DFT results

Formula; Space group; Functional; Remark; E_f [eV per atom]; lab value
SiAl2; No. 164; SevenNet-l3i5 (machine-learned potential); -; 0.12; -
AgH4AsO4; P2/m; vdW-DF2; doubtful: it includes the strain energy of another functional's geometry; -0.76; -
Al3B5C; Amm2; RPBE; doubtful: it includes the strain energy of another functional's geometry; 0.13; -
GaAl4Sb5; No. 82; DFT-PBE; -; -0.17; -
GeBiSbSe4; No. 160; PET-OMat-S (machine-learned potential); doubtful: it relaxed to a cell whose proportions differ from the given one's by over 8%; -0.04; -
Mg3P2; No. 224; PBE+rVV10L; -; -0.49; Mg3P2 (Ia-3): formation enthalpy -464.6 kJ/mol (298 K, relative to white phosphorus)
Y2Sc2GaN5; No. 139; PET-OMAD-S (machine-learned potential); -; -1.54; -
AlB4N3As2; No. 8; r2SCAN+D3(BJ); -; -0.39; -
Zr2In3Al3; No. 115; DFT-PBEsol; doubtful: it includes the strain energy of another functional's geometry; -0.30; -
Pb7SnS4Se4; No. 65; DFT-PBEsol; -; -0.52; -
HfZrSnTe6; No. 156; PBE+D3(BJ); -; -0.59; -
Ti2NbVSi8; C222; PET-MAD-S 1.6 (machine-learned potential); -; -0.51; -
ZnSiP2; No. 156; PET-OMAD-S (machine-learned potential); -; -0.19; ZnSiP2 (I-42d): formation enthalpy -123.9 kJ/mol, or -0.321 eV/atom
Bi2LuAlO6; No. 123; DFT-PBEsol; -; -1.93; -
Ti3Co3PbSi2; No. 189; DFT-PBEsol; -; -0.53; -
IrNi3GeSi3; Pm; DFT-PBE; doubtful: it includes the strain energy of another functional's geometry; -0.46; -